LDA run on ZrNiGe half-Heusler, +1.5% biaxial strain in the (001) plane finished: average volume per atom = 16.3 Å³ per atom
r²SCAN run on monoclinic Pt8PdAu3 (space group C2/m) finished: average volume per atom = 15.8 Å³ per atom